According to GAM, GdOH [R-3m] (on the lattice of AcOH) has a theoretical band gap of 1.00 eV.